Computed values

Q: What does r²SCAN with independent particles and HSE06's gap give for Hg$_2$GeSiP$_4$ (#82) (gap: HSE06, wavelength: 589, thickness: 500)?
A: The polarization anisotropy of the absorption onset is 0.24 eV, the absorption coefficient at 589 nm is 4.04 per μm, the theoretical maximum solar cell efficiency for a film 500 nm thick is 26.0 % and the high-frequency dielectric constant ε$_∞$ in the independent-particle approximation is 11.78.

Q: What does DFT (r2SCAN) give for IrMn$_5$ (#65)?
A: The bulk modulus K is 108 GPa.